With DFT-r2SCAN, we obtain for CaCN2 in R-3m an incompressibility of 76 GPa.
With DFT-r2SCAN, we obtain for LiK2BiCl6 in R3 a formation energy of -1.80 eV per atom.
Calculations on Pt3Rh in Pm-3m, No. 221 with PBEsol+DMFT yield a long-time d-shell moment in the paramagnet (maximum over sites) of 0.255 Bohr magnetons, a max. d-shell μ_inst of 1.298 Bohr magnetons and a quasi-particle mass in units of the bare band mass of 1.102.
With DFT-r2SCAN, we obtain for AsNO in Cc, No. 9 (on the lattice of PNO) a mean nearest-neighbour distance of 1.728 Å and a mean As-site bond distance (CN = 4) of 1.738 Å.
With DFT-r2SCAN, we obtain for Zn2CdMgS4 in I-42m, No. 121 a directionally averaged hole effective mass (harmonic mean) of 0.487 mₑ and a Γ-point frequency of the computational cell's topmost phonon branch of 371.9 cm^-1.
Calculations on GeMg4SeTe4 in I4/mmm, No. 139 (at 4 GPa) with PET-OMAD-S (machine-learned potential) yield an average volume per atom of 23.2 Å³ per atom.
With GAM, we obtain for In5AlP4Sb2 in P3m1 an incompressibility of 47 GPa.
With DFT-HSE06, we obtain for Au2Ag2CaSrSi4 in C222, No. 21 an average DOS within approximately ±0.2 eV of the Fermi level of 0.230 states/eV per atom.
With PET-OMAD-S (machine-learned potential), we obtain for InIrY2 in P4/mmm, No. 123 an elastic stiffness coefficient c44 of 50.57 GPa, a Hill-averaged Poisson ratio of 0.326, an aggregate compressional wave velocity VP of 3.657 km s⁻¹, a polycrystalline transverse sound velocity of 1.856 km s⁻¹ and a θD from elastic constants of 219.0 K.
Calculations on GaMn2Ta in P4/mmm, No. 123 with DFT-PBEsol yield a magnetic moment per atom of 0.52 μB per atom.
Calculations on CuAg2AsTe4 in I-4, No. 82 (-1% biaxial strain in the (110) plane) with DFT-r2SCAN yield a minimum optical phonon frequency ω_min at the Γ point (imaginary modes negative) of 20.10 cm^-1.
With HSE06+BSE, we obtain for Ga2LuN3 in Imm2, No. 44 a BSE refractive index at 589 nm of 2.582.
With GLLB-SC, we obtain for Ba2SeF2 in I4/mmm, No. 139 (remark: doubtful) a directionally averaged hole effective mass (harmonic mean) of 1.252 mₑ.
With DFT (LDA), we obtain for MgZnO2 in I41/amd (at 2.5 GPa) a calculated band gap of 2.31 eV. As measured, Mg0.5Zn0.5O (alloy) has a band gap of 4.5 eV (film, metastable solid solution).
Calculations on CoMoZrHf in P4mm, No. 99 with DFT-PBEsol (remark: without LO-TO splitting) yield an ω_max(Γ) of 209 cm^-1.
Calculations on Mn2AlB2 MAB phase in Cmmm (+2% biaxial strain in the (001) plane) with DFT-PBEsol yield a magnetic moment per atom of 0.17 μB per atom.